When the band of the antisymmetric deformation of CH3 bonded to Ru and Si (mixed with the antisymmetric deformation of CH3 bonded to Si; the higher in wavenumber of 2 such; 2 modes per cell) at the reacting site before the step SiMe3* → SiMe2* + Me* (earlier: SiMe3(NMe2) dissociates at its bond to NMe2) on clean (0001) surface of ruthenium (cell area 1.0 nm²) is calculated with PBEsol (remark: such values missed their lab check in r2SCAN+rVV10), the harmonic vibrational frequency (intensity-weighted average) is 1373 cm-1.
We ran HSE06 at r2SCAN's lattice on the Si–Al complex (Si_{Hf}–Al_{Hf}) in o-HfO₂ (Pca2₁) (charge -1, C1 symmetry, local vibrational mode: the 2nd highest of 3, mainly a stretch of O-Si) (remark: its lab check passed, but had no case like this) and found that its wave number within the harmonic approximation is 899 cm-1.
When F on O's site next to Si on Y's site in cubic Y2O3 (Ia-3) (charge -2, C1 symmetry, local vibrational mode: the highest of 2 found about its light atoms, mainly a stretch of O-Si) is calculated with PBEsol at r2SCAN's lattice (remark: its lab check passed, but had no case like this; the structure may be metastable in r2SCAN), the wave number within the harmonic approximation is 636 cm-1.
We ran rev-vdW-DF2 on the band of the Si-O stretch of O bonded to Hf and Si (mixed with the Hf-O stretch of O bonded to Hf and Si; one mode per cell) at the reacting site before the step O-HfCl3* + H2Se → O-HfCl2(SeH)* + HCl (earlier: HfCl4 binds at O-H and loses Cl as HCl) on Q³ α-cristobalite SiO₂(101) surface (4.9 SiOH nm⁻²) (cell area 1.6 nm²) (remark: such values missed their lab check in r2SCAN+rVV10) and found that its wave number (harmonic) is 997 cm-1.
We ran PBEsol on the band of the C-H stretch of CH bonded to two C, Ir and Pt (mixed with the symmetric C-H stretch of CH3 bonded to Pt; one mode per cell) at the reacting site after the step Pt(MeCp)Me3 → C9H15Pt* + H* (Pt(MeCp)Me3 dissociates at a C-H bond of the ring's methyl) on O/Ir(111) at θ = 1/4 ML, fcc hollow sites, (2×2) (cell area 1.0 nm²) (remark: such values missed their lab check in r2SCAN+rVV10; the product may have lower forms) and found that its wave number (harmonic) is 2908 cm-1.
We ran RPBE on the Se–C complex (Se_{S}–C_{S}) in molybdenite (MoS₂) (P6₃/mmc) (2H polytype, at the measured lattice, charge 0, C3v symmetry, local vibrational mode: the highest of 3, 2-fold degenerate) and found that its wave number within the harmonic approximation is 620 cm-1.
We ran r2SCAN on N on O's site next to N on O's site in α-quartz GeO2 (P3121) (charge +1, C1 symmetry, local vibrational mode: the 2nd highest of 5, in a phonon gap) (remark: its lab check passed, but had no case like this) and found that its wave number within the harmonic approximation is 808 cm-1, its harmonic frequency with ¹⁵N substituted for ¹⁴N at both N atoms of the defect is 799 cm-1 and its harmonic frequency with ¹⁸O substituted for ¹⁶O at a nearby O site is 801 cm-1.
We ran RPBE at r2SCAN's lattice on the vacancy–B complex (V_{Ga}–B_{Ga}) in gallium arsenide GaAs (charge -1, Cs symmetry, local vibrational mode: the 3rd highest of 3) and found that its harmonic mode frequency ω (64-site supercell, Brillouin zone sampled at one point) is 493 cm-1.